Calculated properties

When Al2As4BGa in P3m1 is calculated with PBEsol (remark: without LO-TO splitting), the highest Γ-point phonon frequency is 610 cm-1.
We ran PBEsol on Hf4Au4InGa3 in P-43m (at 4 GPa) (remark: without LO-TO splitting) and found that its highest Γ-point phonon frequency is 205 cm-1.
When CoAl2 in Fm-3m is calculated with r2SCAN (remark: without LO-TO splitting), the highest Γ-point phonon frequency is 333 cm-1.
When Br2NaRb in R-3m is calculated with PBEsol (remark: without LO-TO splitting), the highest Γ-point phonon frequency is 151 cm-1.
We ran r2SCAN on LiVF6 in C2/m (-2.4% uniaxial strain along [001]) (remark: without LO-TO splitting) and found that its highest Γ-point phonon frequency is 689 cm-1.
We ran PET-OMAD-S (machine-learned potential) on CdNaS2Tl in C2/m (remark: without LO-TO splitting) and found that its highest Γ-point phonon frequency is 248 cm-1.
When CMo2Nb in Cmcm is calculated with HSE06 (remark: without LO-TO splitting), the highest Γ-point phonon frequency is 514 cm-1.
When Mg2Pd2Sc in C2/m is calculated with PBEsol (remark: without LO-TO splitting), the highest Γ-point phonon frequency is 280 cm-1.
We ran LDA on AgN2P in I-42d (remark: without LO-TO splitting) and found that its highest Γ-point phonon frequency is 1074 cm-1.
We ran PBEsol on MgPdPtSi in Pmmm (remark: without LO-TO splitting) and found that its highest Γ-point phonon frequency is 321 cm-1.
We ran PET-OMat-S (machine-learned potential) on AsBIn3Sb3 in R3m (remark: without LO-TO splitting) and found that its highest Γ-point phonon frequency is 509 cm-1.
When CaF6Pd in Fm-3m (same cell size and shape as SrPdF6) is calculated with r2SCAN (remark: without LO-TO splitting), the highest Γ-point phonon frequency is 560 cm-1.
When PNO2F6 in Cmmm (at 1 GPa) is calculated with SevenNet-0+D3(BJ) (machine-learned potential) (remark: without LO-TO splitting), the highest Γ-point phonon frequency is 2464 cm-1.
When MgSe in R3m (uniaxially strained by +3% along [1-100]) is calculated with r2SCAN (remark: without LO-TO splitting), the highest Γ-point phonon frequency is 310 cm-1.
We ran r2SCAN on CoNi8 in I4/mmm (remark: without LO-TO splitting) and found that its highest Γ-point phonon frequency is 280 cm-1.
When Al4Ge3InLa2 in Amm2 is calculated with HSE06 (remark: without LO-TO splitting), the highest Γ-point phonon frequency is 302 cm-1.
When Ge4SiSn in Imm2 is calculated with GFN1-xTB (tight binding) (remark: without LO-TO splitting), the highest Γ-point phonon frequency is 338 cm-1.
We ran HSE06 on CdO4Zn3 in P-4m2 (uniaxially strained by -0.5% along [001]) (remark: without LO-TO splitting) and found that its highest Γ-point phonon frequency is 547 cm-1.
We ran PBEsol on Mg2O4Sn in Cmc21 (remark: without LO-TO splitting) and found that its highest Γ-point phonon frequency is 678 cm-1.
When La2O6SnSr in R-3 (uniaxial [11-20] strain of -4.5%, laterally clamped) is calculated with r2SCAN (remark: without LO-TO splitting), the highest Γ-point phonon frequency is 671 cm-1.
When CaH2Pd in R-3m is calculated with BEEF-vdW (remark: without LO-TO splitting), the highest Γ-point phonon frequency is 1750 cm-1.
When HgCdS2 in Cm is calculated with r2SCAN (remark: without LO-TO splitting), the highest Γ-point phonon frequency is 292 cm-1.
We ran r2SCAN on Al2AsSb in P4/mmm (uniaxially strained by +1.2% along [110]) (remark: without LO-TO splitting) and found that its highest Γ-point phonon frequency is 279 cm-1.
When TaSi3CGe3 in Pmm2 is calculated with PET-MAD-S 1.6 (machine-learned potential) (remark: without LO-TO splitting), the highest Γ-point phonon frequency is 632 cm-1.
We ran r2SCAN on CrB-type SiY (uniaxial [010] strain of -4.5%, laterally clamped) (remark: without LO-TO splitting) and found that its highest Γ-point phonon frequency is 372 cm-1.
When NiPt5Fe2 in I4/mmm (-3.6% biaxial strain in the (001) plane) is calculated with r2SCAN (remark: without LO-TO splitting), the highest Γ-point phonon frequency is 246 cm-1.
We ran PBEsol on Be4CdS2Se3 in Imm2 (uniaxial [010] strain of +3%, laterally clamped) (remark: without LO-TO splitting) and found that its highest Γ-point phonon frequency is 578 cm-1.
When In3GaSb4 in Pmm2 is calculated with PET-MAD-S 1.6 (machine-learned potential) (remark: without LO-TO splitting), the highest Γ-point phonon frequency is 201 cm-1.
When SbTiZr2 in P4/mmm is calculated with SevenNet-l3i5 (machine-learned potential) (remark: without LO-TO splitting), the highest Γ-point phonon frequency is 143 cm-1.
We ran r2SCAN on CdClO2P in P21/m (remark: without LO-TO splitting) and found that its highest Γ-point phonon frequency is 842 cm-1.
When Au2HfPt in P4/mmm is calculated with r2SCAN (remark: without LO-TO splitting), the highest Γ-point phonon frequency is 135 cm-1.
We ran PBEsol on F5Fr2NbO in I4mm (uniaxially strained by -3% along [100]) (remark: without LO-TO splitting) and found that its highest Γ-point phonon frequency is 868 cm-1.